DFT results

formula	system	functional	remark	lg of the substrate-to-substrate uptake rate ratio, Ru(0001) divided by AlN, T = 150 °C	lg of the substrate-to-substrate uptake rate ratio, Ru(0001) divided by AlN, T = 250 °C	lg of the substrate-to-substrate uptake rate ratio, Ru(0001) divided by AlN, T = 350 °C
unterminated Ru(0001) versus AlN(0001) bearing three NH2 and one NH3 per four top-layer Al atoms (one on each atom)	initial uptake of tricarbonyl(trimethylenemethane)ruthenium after the inhibitor acetylacetone (enol) (100 Pa; a full layer wherever it stays), P_prec = 10 Pa	transition-state theory on r2SCAN+rVV10 (no better than guessing on published processes)	this method missed its lab check on sticking probabilities; first steps on ideal surfaces, not a film's selectivity; this approach missed its lab check on selectivity; uptake on AlN may be too low; uptake on Ru(0001) is rough	11.9	9.4	7.7